- monoclinic ordered Ga0.4In0.6As (Cm), point defect V_{Ga}^{0} (site 2 of 2), pure-element reservoirs, 40-atom supercell: DFT-r2SCAN (remark: doubtful) energy of formation 3.48 eV
- trigonal Hf3Se5S (P31m), 2D sheet, 1 ML: DFT (LDA) E_vac − E_CBM 5.25 eV
- cubic ordered InSb0.75As0.25 (P-43m), point defect V_{Sb}^{0}, pure-element reservoirs, 32-atom supercell: DFT-PBE energy of formation 2.28 eV
- antifluorite dicalcium silicide(111) surface, 4.1 Å thin film: DFT-r2SCAN computed electronic band gap 0.88 eV [expt.: bulk Ca2Si (Pnma): band gap 0.9 eV (298 K)]
- monoclinic Ga6AlAs7 (Cm): DFT-PBEsol lattice constant a 6.940 angstrom, b-axis length 4.007 angstrom, lattice constant c 23.00 angstrom
- monoclinic ordered Ta0.5Nb0.5WSe0.5S3.5 (Pm): r²SCAN+D3(BJ) mean density of states in a window of roughly ±0.4 eV centred on EF 0.326 states/eV per atom, energy relative to the composition-weighted average of TaNbW2Se8 and TaNbW2S8 in their Pmm2 forms -2.891 meV/atom
- hexagonal HfCr2(10-10) surface (P63/mmc), 8.6 Å thin film: MACE-MPA-0 (machine-learned potential) surface energy 2.23 J/m^2
- tetragonal RuRh2CoAl4(110) surface (P4mm), 4.2 Å thin film: DFT-PBEsol mean density of states in a window of roughly ±0.2 eV centred on EF 1.037 states/eV per atom